Simulation summary

formula; symmetry; functional; remark; top optical phonon [cm⁻¹]
Nb₄CuSn; #97; PBEsol; without LO-TO splitting; 294